Computed values

optB88-vdW run on silica (SiO₂) (space group P1), Si-site Nb (site 2 of 4), 1 in 16 (remark: doubtful: it includes the strain energy of another functional's geometry) finished: substitution energy = 2.4 eV
GAM run on ZnPd₂PtSc₄ (space group R-3m), Sc-site Hf (14-fold site), 1 in 16 (remark: doubtful: it includes the strain energy of another functional's geometry) finished: substitution energy = 0.5 eV
r2SCAN+rVV10 run on B2 nickel monoaluminide, Ni-site Mn, 1 in 16 finished: substitution energy = 1.3 eV
HSE run on TiScGe₄, (010)-oriented film, about 9 Å thick (on the ordered crystal's own axes), with Lu for the outermost Sc finished: mean density of states in a window of roughly ±0.2 eV centred on EF = 0.422 states/eV per atom
r²SCAN run on GaAgV (space group P4/nmm), vanadium-site W, 1 in 8 finished: mean density of states in a window of roughly ±0.4 eV centred on EF = 0.448 states/eV per atom
GGA-PBEsol run on LiLa2ReO6 (space group P21/c) (remark: doubtful: differences from other cells or methods may come from unequal k-meshes, smearings or other settings) finished: largest single-site spin moment (m_max) = 0.964 μ_B
r²SCAN run on ZnY₄N₃ (space group P6₃/mmc) finished: mean density of states in a window of roughly ±0.4 eV centred on EF = 0.394 states/eV per atom
OFR2 run on Pd3AsSe (space group C2/m), (001) surface, 12.8 Å film finished: mean density of states in a window of roughly ±0.2 eV centred on EF = 0.618 states/eV per atom
SevenNet-0 (machine-learned potential) run on RuNi4 (space group Immm) finished: volume = 11 Å³/atom
r²SCAN run on Nb2Mo2WAl (space group Cm) finished: volume = 16 Å³/atom
WC run on ordered Hg₀.₂₅Zn₀.₇₅S (space group Amm2) finished: polycrystalline shear modulus in the Voigt-Reuss-Hill approximation = 21.01 GPa, VRH Young's modulus = 58.12 GPa, ν_VRH = 0.384, isotropic aggregate VP = 4.574 km s⁻¹, polycrystalline shear wave velocity = 1.988 km s⁻¹, Debye temperature from elastic constants = 244.3 K
r²SCAN run on ordered CdS₀.₂Se₀.₈ (space group I4/m) finished: volume = 23 Å³/atom
HSE run on Ag₂BaSiSe₂Te₂(110) surface (space group Fmm2), 3.6 Å film finished: surface energy = 0.2 J m-2
AM05 run on CuAgBa₂(11-20) surface (space group R3m), 4.6 Å film finished: surface energy = 0.7 J m-2
r2SCAN+D3(BJ)-ATM run on RbLaTl2I6 (space group R3), neutral Tl vacancy (site 2 of 2), 30-atom cell finished: net μ_spin per cell = 1 μ_B, largest single-site spin moment (m_max) = 0.095 μ_B
LDA run on CrNaSe₂ (space group P-3m1), neutral Se self-interstitial, 36-atom cell, from the pure elements (remark: doubtful: it includes the strain energy of another functional's geometry) finished: formation enthalpy = 1.2 eV
rev-vdW-DF2 run on Sc₄Ge₃ (space group I-43d) finished: ΔEf = -0.9 eV atom⁻¹
r²SCAN run on YbPtSb (space group F-43m) finished: lattice parameter along the a axis = 6.572 Å, crystallographic density Dx = 11.47 g cm⁻³, mean distance to the closest neighbouring atom = 2.846 Å, shortest nearest-neighbor distance = 2.846 Å; vs observed: a = 6.47 Å (half-Heusler MgAgAs type, X-ray diffraction)
HSE06+D3 run on PoHgSe2 (space group C2/m) finished: volume = 29 Å³/atom
GGA-PBEsol run on CoFe₃(100) surface (space group P4/nmm), 7.0 Å film finished: mean density of states in a window of roughly ±0.2 eV centred on EF = 1.041 states/eV per atom, spin polarization near the Fermi level = -52.80 %, largest single-site spin moment (m_max) = 2.942 μ_B
r²SCAN run on Mg7BeC16 (space group Immm), far pair finished: E_int of the pair (< 0 for attraction) = 1.579 eV
LDA run on ZrVCN (space group R-3m), neutral Zr-on-vanadium antisite, 32-atom cell finished: mean density of states in a window of roughly ±0.4 eV centred on EF = 0.412 states/eV per atom
GGA-PBEsol run on RuNa₂F₆ (space group P-31m), Na-site Cd, 1 in 6 finished: substitution energy = 2.1 eV
GGA-PBEsol run on rock-salt SnSe (space group Fm-3m), Cu substituting for Sn, 1 in 16 (remark: doubtful) finished: substitution energy = 0.9 eV